Calculated properties

| crystal | system | method | remark | Hf 4f7/2 core-level shift with respect to the substrate line [eV] | initial-state contribution to the Hf 4f7/2 core-level shift relative to the substrate peak [eV] | final-state component of the Hf 4f7/2 CLS (referenced to the substrate line) [eV] |
|---|---|---|---|---|---|---|
| clean monoclinic HfO2(-111) slab | surface Hf atom (bonded to 5 O, and to Cl of the adsorbate; 0.8 Å below the adsorbate-free surface's top heavy atom) beside the adsorbed product of the step TiCl3* → TiCl2* + Cl* (earlier: TiCl4 dissociates at its bond to Cl), coverage 0.76 per nm² | r²SCAN ΔSCF on r²SCAN+rVV10 geometries | its lab check passed, but had no case like this; the product may have lower forms; less sure for a transition metal in a compound | 0.04 | -0.13 | 0.17 |